Relaxed structures from a DFT study of interstitial C at the 30° Shockley partial in Ge (Fd-3m)

They can include metastable forms and reference structures, such as a clean host or a free molecule. Learned potentials proposed many of the starting structures, and made any amorphous part.

The defect in the dipole's cell (CGe576), relaxed in r2SCAN:
577
Lattice="21.4749 -19.7064 0.976 20.3655 19.7064 -0.8394 0 0 16.0607" pbc="T T T"
Ge 12.514 9.427 -0.353
Ge 28.771 10.25 -0.268
Ge 17.224 6.146 -0.172
Ge 26.493 6.957 -0.174
Ge 19.525 9.417 -0.16
Ge 26.472 9.407 -0.191
Ge 14.852 10.243 -0.235
Ge 14.876 12.714 -0.221
Ge 17.278 3.687 -0.098
Ge 24.244 3.682 -0.069
Ge 24.187 6.136 -0.13
Ge 19.545 6.958 -0.138
Ge 21.845 10.233 -0.149
Ge 21.854 12.691 -0.125
Ge 17.22 13.516 -0.14
Ge 24.169 13.512 -0.145
Ge 17.283 15.977 -0.063
Ge 24.209 15.969 -0.083
Ge 21.941 2.856 -0.05
Ge 19.624 16.807 -0.041
Ge 19.742 -0.421 0.086
Ge 15.198 0.404 0.072
Ge 22.04 0.401 0.067
Ge 12.935 -0.432 0.153
Ge 12.97 -2.903 0.288
Ge 26.888 -2.874 0.257
Ge 31.678 -3.564 0.397
C 34.411 -0.874 0.372
Ge 10.748 -6.306 0.466
Ge 31.664 -6.068 0.502
Ge 10.742 -3.899 0.461
Ge 34.077 -2.762 0.525
Ge 8.411 -7.026 0.589
Ge 6.145 -2.895 0.701
Ge 6.209 -0.41 0.875
Ge 3.954 0.428 0.97
Ge 41.299 -0.427 1.112
Ge 39.014 0.417 1.152
Ge 4.238 2.886 1.201
Ge 6.607 3.688 1.278
Ge 6.652 6.156 1.364
Ge 34.569 3.709 1.549
Ge 34.578 6.167 1.555
Ge 9 6.945 1.572
Ge 11.346 10.284 1.621
Ge 11.437 2.81 1.749
Ge 13.713 6.139 1.737
Ge 29.958 7.004 1.693
Ge 29.944 9.444 1.707
Ge 9.604 -0.655 1.793
Ge 32.248 2.967 1.818
Ge 13.755 3.672 1.827
Ge 27.667 6.148 1.823
Ge 16.04 6.962 1.817
Ge 16.028 9.427 1.786
Ge 18.359 10.236 1.843
Ge 25.315 10.224 1.823
Ge 25.315 12.674 1.842
Ge 34.081 -0.028 1.949
Ge 18.458 2.86 1.934
Ge 25.416 2.86 1.941
Ge 20.77 3.678 1.944
Ge 27.711 3.693 1.889
Ge 20.713 6.135 1.88
Ge 23.026 6.952 1.876
Ge 23.003 9.407 1.856
Ge 18.376 12.697 1.868
Ge 20.702 13.517 1.89
Ge 23.081 16.805 1.948
Ge 25.548 0.403 2.03
Ge 20.757 15.977 1.959
Ge 16.286 -0.423 2.132
Ge 23.248 -0.423 2.063
Ge 29.976 -0.432 2.078
Ge 11.752 0.383 2.132
Ge 18.584 0.405 2.09
Ge 18.767 -16.815 2.198
Ge 21.091 -15.987 2.176
Ge 21.065 -3.696 2.206
Ge 16.421 -2.879 2.224
Ge 23.377 -2.878 2.209
Ge 21.142 -13.529 2.251
Ge 16.519 -12.707 2.313
Ge 23.468 -12.711 2.262
Ge 16.521 -10.252 2.337
Ge 23.482 -10.249 2.293
Ge 18.833 -9.429 2.294
Ge 25.81 -9.436 2.337
Ge 18.81 -6.973 2.279
Ge 25.796 -6.973 2.316
Ge 14.173 -6.17 2.35
Ge 21.123 -6.153 2.265
Ge 14.13 -3.715 2.292
Ge 28.085 -3.691 2.306
Ge 28.125 -6.154 2.391
Ge 9.585 -3.012 2.434
Ge 30.413 -2.841 2.365
Ge 30.494 -10.273 2.498
Ge 11.897 -9.467 2.467
Ge 11.883 -7.028 2.485
Ge 32.839 -6.931 2.542
Ge 7.257 -6.22 2.614
Ge 35.168 -6.088 2.718
Ge 7.28 -3.781 2.653
Ge 35.175 -3.585 2.68
Ge 31.984 0.675 2.736
Ge 7.584 0.375 2.797
Ge 37.56 -2.863 2.898
Ge 2.844 -0.429 2.972
Ge 0.564 0.418 3.03
Ge 37.869 -0.407 3.152
Ge 7.806 2.824 3.267
Ge 35.731 0.68 3.512
Ge 35.743 3.098 3.584
Ge 10.179 6.085 3.615
Ge 33.431 7.001 3.587
Ge 10.176 3.586 3.681
Ge 31.086 6.307 3.725
Ge 12.513 6.947 3.713
Ge 12.515 9.434 3.658
Ge 28.789 10.234 3.743
Ge 31.081 3.903 3.769
Ge 17.218 6.139 3.841
Ge 26.505 6.964 3.836
Ge 26.479 9.415 3.821
Ge 14.846 10.27 3.766
Ge 14.857 12.753 3.766
Ge 14.95 2.853 3.879
Ge 28.857 2.881 3.906
Ge 17.272 3.678 3.918
Ge 24.25 3.679 3.944
Ge 24.199 6.135 3.882
Ge 19.541 6.954 3.876
Ge 19.526 9.413 3.852
Ge 21.847 10.233 3.863
Ge 21.862 12.692 3.885
Ge 17.206 13.538 3.864
Ge 24.182 13.512 3.865
Ge 17.25 16.004 3.928
Ge 24.232 15.971 3.925
Ge 21.948 2.857 3.963
Ge 19.6 16.812 3.973
Ge 19.791 -0.418 4.087
Ge 26.588 -0.425 4.115
Ge 15.075 0.4 4.119
Ge 22.088 0.403 4.068
Ge 28.84 0.407 4.07
Ge 22.228 -16.817 4.173
Ge 24.566 -15.986 4.193
Ge 17.593 -3.7 4.231
Ge 24.557 -3.699 4.241
Ge 19.895 -2.874 4.202
Ge 12.77 -0.458 4.23
Ge 17.698 -15.911 4.251
Ge 17.7 -13.472 4.307
Ge 24.624 -13.525 4.273
Ge 20.011 -12.675 4.27
Ge 26.964 -12.713 4.337
Ge 20.006 -10.225 4.3
Ge 22.323 -9.418 4.298
Ge 15.345 -6.978 4.345
Ge 22.295 -6.964 4.283
Ge 17.65 -6.154 4.288
Ge 24.616 -6.155 4.308
Ge 12.974 -2.906 4.309
Ge 26.872 -2.87 4.277
Ge 13.069 -10.272 4.442
Ge 26.989 -10.242 4.36
Ge 15.368 -9.428 4.357
Ge 29.336 -6.94 4.428
Ge 29.328 -9.426 4.478
Ge 10.702 -6.178 4.489
Ge 31.674 -6.075 4.516
Ge 10.687 -3.715 4.491
Ge 31.683 -3.572 4.453
Ge 8.409 -7.025 4.603
Ge 6.191 -2.927 4.705
Ge 34.077 -2.789 4.771
Ge 6.411 -0.461 4.819
Ge 4.112 0.407 4.933
Ge 41.24 -0.424 5.157
Ge 38.957 0.425 5.22
Ge 32.228 0.714 5.19
Ge 4.263 2.876 5.203
Ge 34.404 -0.358 5.317
Ge 6.622 3.679 5.273
Ge 6.661 6.15 5.368
Ge 34.571 3.869 5.592
Ge 34.583 6.283 5.607
Ge 9.006 6.942 5.582
Ge 11.347 10.279 5.637
Ge 32.272 3.08 5.711
Ge 11.407 2.791 5.778
Ge 13.739 3.654 5.845
Ge 13.702 6.127 5.753
Ge 27.655 6.159 5.848
Ge 16.032 6.958 5.825
Ge 29.944 7.027 5.771
Ge 16.023 9.428 5.784
Ge 29.94 9.461 5.755
Ge 18.357 10.237 5.848
Ge 25.315 10.221 5.838
Ge 18.463 2.859 5.945
Ge 27.693 3.705 5.902
Ge 20.717 6.133 5.89
Ge 23.029 6.951 5.886
Ge 23.004 9.405 5.867
Ge 18.376 12.701 5.864
Ge 25.312 12.669 5.862
Ge 20.707 13.516 5.896
Ge 23.09 16.806 5.949
Ge 30.186 -0.369 6.021
Ge 25.402 2.865 5.969
Ge 20.773 3.678 5.956
Ge 20.762 15.976 5.958
Ge 16.324 -0.424 6.097
Ge 23.2 -0.422 6.122
Ge 18.613 0.405 6.072
Ge 25.48 0.41 6.115
Ge 18.774 -16.808 6.234
Ge 21.097 -15.98 6.202
Ge 21.063 -3.692 6.226
Ge 16.426 -2.88 6.231
Ge 23.373 -2.875 6.229
Ge 21.142 -13.52 6.271
Ge 16.54 -12.664 6.335
Ge 23.467 -12.7 6.283
Ge 23.484 -10.239 6.311
Ge 18.843 -9.411 6.315
Ge 18.812 -6.96 6.302
Ge 25.804 -6.961 6.332
Ge 21.124 -6.146 6.285
Ge 14.136 -3.718 6.313
Ge 28.093 -3.665 6.323
Ge 11.58 0.355 6.254
Ge 16.532 -10.22 6.36
Ge 25.815 -9.426 6.356
Ge 11.887 -7.031 6.449
Ge 14.18 -6.172 6.358
Ge 28.135 -6.135 6.406
Ge 30.426 -2.808 6.394
Ge 30.496 -10.277 6.513
Ge 11.897 -9.467 6.457
Ge 32.837 -6.938 6.565
Ge 7.252 -6.227 6.635
Ge 9.556 -3.006 6.583
Ge 7.261 -3.791 6.7
Ge 35.18 -6.135 6.756
Ge 35.222 -3.657 6.807
Ge 37.589 -2.876 6.935
Ge 2.913 -0.426 6.922
Ge 7.407 0.411 6.918
Ge 0.63 0.417 6.991
Ge 37.758 -0.408 7.215
Ge 9.539 -0.652 7.255
Ge 7.771 2.845 7.3
Ge 35.458 0.464 7.383
Ge 35.67 2.929 7.53
Ge 10.169 6.085 7.635
Ge 33.419 7.052 7.633
Ge 10.158 3.591 7.702
Ge 31.123 6.206 7.748
Ge 12.507 6.94 7.729
Ge 12.515 9.425 7.672
Ge 31.133 3.756 7.777
Ge 17.225 6.143 7.848
Ge 26.471 9.412 7.84
Ge 14.855 10.238 7.781
Ge 28.771 10.255 7.768
Ge 14.882 12.709 7.785
Ge 14.965 2.852 7.89
Ge 28.856 2.903 7.912
Ge 17.279 3.685 7.928
Ge 24.185 6.139 7.902
Ge 19.547 6.957 7.886
Ge 26.491 6.963 7.859
Ge 19.528 9.415 7.86
Ge 21.848 10.231 7.876
Ge 21.857 12.689 7.897
Ge 17.224 13.515 7.875
Ge 24.173 13.509 7.88
Ge 17.289 15.977 7.943
Ge 24.214 15.966 7.939
Ge 29.019 0.452 8.02
Ge 21.937 2.859 7.983
Ge 24.238 3.686 7.965
Ge 19.63 16.806 7.984
Ge 19.735 -0.418 8.121
Ge 26.726 -0.411 8.093
Ge 15.201 0.403 8.101
Ge 22.029 0.404 8.106
Ge 22.25 -16.817 8.182
Ge 24.585 -15.989 8.198
Ge 19.885 -2.872 8.221
Ge 12.939 -0.432 8.182
Ge 17.628 -15.974 8.262
Ge 17.668 -13.516 8.326
Ge 24.632 -13.528 8.282
Ge 19.987 -12.7 8.289
Ge 26.972 -12.723 8.347
Ge 19.997 -10.242 8.316
Ge 22.317 -9.425 8.316
Ge 22.297 -6.966 8.299
Ge 24.619 -6.151 8.323
Ge 17.64 -6.147 8.309
Ge 17.584 -3.693 8.251
Ge 24.561 -3.691 8.256
Ge 12.972 -2.904 8.318
Ge 26.881 -2.865 8.295
Ge 26.99 -10.251 8.374
Ge 15.363 -9.421 8.38
Ge 15.335 -6.974 8.368
Ge 29.327 -6.949 8.444
Ge 13.045 -10.219 8.478
Ge 29.326 -9.433 8.492
Ge 10.751 -6.31 8.5
Ge 31.663 -6.092 8.537
Ge 10.745 -3.902 8.493
Ge 31.664 -3.596 8.476
Ge 8.411 -7.022 8.622
Ge 6.15 -2.899 8.725
Ge 34.041 -2.827 8.828
Ge 6.22 -0.413 8.897
Ge 3.969 0.427 8.99
Ge 41.317 -0.429 9.121
Ge 39.036 0.415 9.174
Ge 4.242 2.885 9.231
Ge 6.609 3.686 9.309
Ge 34.251 -0.383 9.353
Ge 6.652 6.153 9.394
Ge 34.565 3.777 9.576
Ge 34.584 6.213 9.6
Ge 9 6.938 9.602
Ge 11.348 10.265 9.652
Ge 9.606 -0.658 9.822
Ge 11.437 2.808 9.779
Ge 32.26 3.008 9.798
Ge 13.713 6.136 9.765
Ge 16.044 6.952 9.839
Ge 29.947 7.029 9.75
Ge 16.035 9.412 9.801
Ge 29.939 9.462 9.754
Ge 13.755 3.67 9.856
Ge 27.701 3.707 9.924
Ge 20.71 6.138 9.91
Ge 27.66 6.16 9.86
Ge 23.024 6.955 9.908
Ge 23.001 9.409 9.886
Ge 18.364 10.228 9.863
Ge 25.313 10.226 9.856
Ge 18.386 12.686 9.881
Ge 25.314 12.676 9.873
Ge 20.71 13.511 9.913
Ge 18.455 2.863 9.966
Ge 25.41 2.867 9.976
Ge 20.767 3.682 9.977
Ge 20.772 15.969 9.978
Ge 23.092 16.802 9.971
Ge 23.236 -0.42 10.104
Ge 30.085 -0.393 10.081
Ge 18.58 0.409 10.125
Ge 25.53 0.411 10.077
Ge 18.777 -16.82 10.232
Ge 21.098 -15.987 10.205
Ge 21.062 -3.693 10.238
Ge 23.372 -2.874 10.241
Ge 16.283 -0.421 10.166
Ge 11.753 0.381 10.162
Ge 21.143 -13.529 10.282
Ge 23.469 -12.71 10.294
Ge 23.482 -10.249 10.325
Ge 18.838 -9.421 10.328
Ge 18.812 -6.967 10.312
Ge 25.797 -6.971 10.347
Ge 21.124 -6.149 10.298
Ge 14.129 -3.712 10.326
Ge 28.08 -3.683 10.341
Ge 16.421 -2.877 10.257
Ge 16.528 -12.688 10.353
Ge 16.527 -10.238 10.374
Ge 25.811 -9.435 10.369
Ge 14.173 -6.166 10.386
Ge 28.125 -6.149 10.424
Ge 30.402 -2.826 10.413
Ge 32.24 0.643 10.399
Ge 30.493 -10.282 10.529
Ge 11.895 -9.457 10.521
Ge 11.882 -7.02 10.529
Ge 9.585 -3.014 10.465
Ge 32.843 -6.956 10.576
Ge 7.256 -6.22 10.648
Ge 7.279 -3.781 10.684
Ge 35.197 -6.18 10.758
Ge 35.249 -3.717 10.796
Ge 7.584 0.371 10.828
Ge 37.618 -2.909 10.934
Ge 2.864 -0.432 10.986
Ge 0.591 0.413 11.037
Ge 37.916 -0.452 11.159
Ge 35.665 0.397 11.226
Ge 7.806 2.82 11.298
Ge 35.706 2.871 11.513
Ge 10.178 6.078 11.646
Ge 33.438 6.982 11.643
Ge 10.175 3.582 11.712
Ge 12.512 6.936 11.745
Ge 12.515 9.42 11.691
Ge 31.103 3.874 11.777
Ge 31.094 6.282 11.757
Ge 14.86 10.217 11.794
Ge 28.785 10.239 11.789
Ge 14.891 12.678 11.795
Ge 14.949 2.854 11.911
Ge 28.869 2.888 11.923
Ge 17.216 6.141 11.873
Ge 24.195 6.139 11.917
Ge 19.54 6.956 11.908
Ge 26.5 6.969 11.873
Ge 19.524 9.416 11.883
Ge 26.475 9.419 11.856
Ge 21.845 10.234 11.895
Ge 21.861 12.692 11.917
Ge 17.228 13.495 11.889
Ge 24.18 13.512 11.897
Ge 21.946 2.861 11.997
Ge 17.27 3.681 11.951
Ge 24.249 3.683 11.979
Ge 17.304 15.951 11.95
Ge 24.23 15.972 11.957
Ge 19.632 16.799 11.996
Ge 19.787 -0.416 12.123
Ge 26.639 -0.417 12.125
Ge 22.083 0.405 12.106
Ge 28.906 0.419 12.063
Ge 22.229 -16.822 12.202
Ge 24.566 -15.989 12.224
Ge 19.893 -2.873 12.235
Ge 15.072 0.402 12.152
Ge 17.641 -15.992 12.267
Ge 17.674 -13.534 12.336
Ge 24.622 -13.529 12.304
Ge 19.988 -12.708 12.3
Ge 19.993 -10.25 12.33
Ge 22.313 -9.431 12.329
Ge 22.29 -6.973 12.314
Ge 17.649 -6.155 12.322
Ge 24.611 -6.159 12.339
Ge 17.592 -3.7 12.264
Ge 24.552 -3.7 12.269
Ge 12.972 -2.904 12.341
Ge 26.864 -2.868 12.305
Ge 12.767 -0.456 12.263
Ge 26.962 -12.718 12.367
Ge 26.985 -10.249 12.391
Ge 15.367 -9.431 12.393
Ge 15.345 -6.979 12.38
Ge 13.073 -10.285 12.49
Ge 29.324 -9.437 12.508
Ge 29.331 -6.955 12.456
Ge 10.698 -6.171 12.527
Ge 31.669 -6.105 12.543
Ge 10.683 -3.71 12.526
Ge 31.681 -3.615 12.475
Ge 8.405 -7.021 12.643
Ge 6.189 -2.927 12.736
Ge 34.086 -2.895 12.788
Ge 6.407 -0.46 12.852
Ge 4.105 0.404 12.966
Ge 32.337 0.605 12.97
Ge 34.486 -0.477 13.152
Ge 41.284 -0.436 13.157
Ge 39.015 0.4 13.204
Ge 4.26 2.874 13.234
Ge 6.62 3.676 13.303
Ge 6.66 6.146 13.398
Ge 34.611 3.694 13.593
Ge 34.605 6.151 13.621
Ge 9.004 6.936 13.612
Ge 32.302 2.953 13.673
Ge 11.344 10.269 13.669
Ge 11.405 2.792 13.81
Ge 13.701 6.126 13.788
Ge 29.957 7 13.804
Ge 16.026 9.419 13.83
Ge 29.945 9.441 13.789
Ge 13.738 3.654 13.878
Ge 27.707 3.7 13.925
Ge 20.713 6.137 13.924
Ge 27.66 6.154 13.877
Ge 16.033 6.953 13.864
Ge 23.025 6.954 13.92
Ge 23 9.407 13.901
Ge 18.358 10.232 13.887
Ge 25.31 10.223 13.873
Ge 18.38 12.694 13.91
Ge 25.307 12.672 13.896
Ge 20.708 13.514 13.932
Ge 30.279 -0.38 13.974
Ge 18.461 2.862 13.979
Ge 25.414 2.863 13.996
Ge 20.771 3.681 13.989
Ge 20.766 15.973 13.998
Ge 23.091 16.807 13.985
Ge 16.321 -0.424 14.13
Ge 23.221 -0.423 14.145
Ge 18.609 0.408 14.105
Ge 25.512 0.406 14.128
Ge 21.081 -15.992 14.228
Ge 18.759 -16.837 14.255
Ge 21.134 -13.534 14.301
Ge 23.46 -12.708 14.313
Ge 23.48 -10.247 14.341
Ge 18.835 -9.43 14.344
Ge 18.809 -6.974 14.332
Ge 21.12 -6.154 14.315
Ge 14.134 -3.718 14.345
Ge 21.061 -3.697 14.256
Ge 28.089 -3.67 14.339
Ge 16.424 -2.88 14.262
Ge 23.372 -2.878 14.259
Ge 11.575 0.356 14.286
Ge 16.53 -12.704 14.361
Ge 16.525 -10.251 14.388
Ge 25.811 -9.431 14.386
Ge 25.803 -6.966 14.36
Ge 14.177 -6.172 14.39
Ge 28.134 -6.139 14.432
Ge 30.417 -2.816 14.397
Ge 30.494 -10.285 14.544
Ge 11.897 -9.472 14.491
Ge 11.886 -7.034 14.482
Ge 32.832 -6.953 14.598
Ge 9.55 -3 14.616
Ge 7.246 -6.222 14.671
Ge 7.256 -3.787 14.735
Ge 35.201 -6.223 14.766
Ge 35.295 -3.784 14.75
Ge 37.645 -2.937 14.94
Ge 2.903 -0.425 14.961
Ge 0.614 0.412 15.03
Ge 7.398 0.412 14.954
Ge 37.884 -0.477 15.178
Ge 9.533 -0.648 15.289
Ge 35.544 0.141 15.259
Ge 7.768 2.846 15.332
Ge 35.631 2.689 15.581
Ge 33.437 6.993 15.632
Ge 10.156 3.592 15.734
Ge 10.169 6.086 15.667
Ge 31.173 3.657 15.779
Ge 31.149 6.133 15.763
Ge 12.506 6.943 15.763
Ge 14.964 2.853 15.922
Ge 28.869 2.888 15.934
Ge 29.075 0.443 15.999
Ge 26.766 -0.42 16.102
Ge 22.239 -16.822 16.211
Ge 24.577 -15.992 16.228
Ge 17.567 -16.056 16.288
Ge 24.63 -13.53 16.311
Ge 19.964 -12.733 16.318
Ge 19.985 -10.267 16.345
Ge 22.307 -9.439 16.345
Ge 22.293 -6.977 16.328
Ge 17.638 -6.155 16.336
Ge 17.584 -3.698 16.28
Ge 24.563 -3.696 16.284
Ge 19.886 -2.876 16.25
Ge 17.641 -13.578 16.351
Ge 26.97 -12.724 16.376
Ge 26.99 -10.251 16.403
Ge 15.36 -9.437 16.404
Ge 15.333 -6.985 16.394
Ge 24.617 -6.157 16.352
Ge 13.053 -10.261 16.492
Ge 29.327 -9.43 16.52
Ge 29.333 -6.944 16.47
